crystal, symmetry, case, functional, remark, ratio of deuterium's diffusivity to hydrogen's (100 °C), ratio of deuterium's diffusivity to hydrogen's (400 °C), ratio of deuterium's diffusivity to hydrogen's (800 °C)
TaN, P6̄m2, "H diffusing interstitially, quantum tunneling not included, unspecified crystallographic direction", r2SCAN + harmonic transition-state theory, not checked against measurements, 0.35, 0.53, 0.62
Mo, Im3̄m, "H diffusing interstitially, quantum tunnelling not included", r2SCAN + harmonic transition-state theory, this method missed its lab check on activation energies, 0.64, 0.70, 0.71
Ti₂AlC, P6₃/mmc, "H diffusing interstitially, quantum tunneling not included, unspecified crystallographic direction", r2SCAN + harmonic transition-state theory, not checked against measurements, 0.63, 0.73, 0.73
Ni, Fm3̄m, "H diffusing interstitially, FM state, tunnelling effects not included", RPBE + harmonic transition-state theory, this method missed its lab check on activation energies, 1.27, 0.90, 0.78
TiSi₂, Cmcm, "H diffusing interstitially, quantum tunneling not included, unspecified crystallographic direction", r2SCAN + harmonic transition-state theory, "not checked against measurements; most of the impurity would be trapped at vacancies, so a measured diffusivity would be lower", 0.59, 0.68, 0.70